DFT results

[RPBE] NiSi (nickel monosilicide) (space group Pnma), MnP prototype, b < a < c setting, uniaxial deformation normal to the (100) plane, in-plane lattice fixed (remark: not checked against measurements; not well converged with the k-mesh, so an early peak may not be real): theoretical strength σth without Poisson contraction (uniaxial strain, first Cauchy stress peak) = 24.9 GPa, engineering strain at the peak of the tensile stress–strain curve = 21 %
[r2SCAN] Si (elemental silicon) (space group Fd-3m), under uniaxial strain perpendicular to (110), in-plane lattice parameters fixed (remark: not checked against measurements): theoretical strength σth without Poisson contraction (uniaxial strain, first Cauchy stress peak) = 23.2 GPa, engineering strain at the peak of the tensile stress–strain curve = 27 %, ratio of theoretical strength to longitudinal modulus = 0.117
[PBEsol] Rh (space group Fm-3m), in uniaxial strain normal to (100), lateral lattice held (remark: not checked against measurements; in r2SCAN an instability sets in before the peak): theoretical strength σth without Poisson contraction (uniaxial strain, first Cauchy stress peak) = 45.4 GPa, engineering strain at the peak of the tensile stress–strain curve = 24 %
[PBEsol] HfO2 (hafnium(IV) oxide) (space group P2_1/c), laterally constrained uniaxial deformation normal to (100), baddeleyite structure, a < b < c, monoclinic angle β = 100° (remark: not checked against measurements; in r2SCAN an instability sets in before the peak): theoretical strength σth without Poisson contraction (uniaxial strain, first Cauchy stress peak) = 33.3 GPa, engineering strain at the peak of the tensile stress–strain curve = 11.6 %
[r2SCAN] InP (indium monophosphide) (space group F-43m), under uniaxial strain perpendicular to (100), in-plane lattice parameters fixed (remark: not checked against measurements): theoretical strength σth without Poisson contraction (uniaxial strain, first Cauchy stress peak) = 19.4 GPa, engineering strain at the peak of the tensile stress–strain curve = 39 %, ratio of theoretical strength to longitudinal modulus = 0.198
[r2SCAN] Si3N4 (space group P63/m), β-Si3N4-type structure, in uniaxial strain normal to (11-20), lateral lattice held (remark: not checked against measurements): theoretical strength σth without Poisson contraction (uniaxial strain, first Cauchy stress peak) = 58.1 GPa, engineering strain at the peak of the tensile stress–strain curve = 20 %, ratio of theoretical strength to longitudinal modulus = 0.132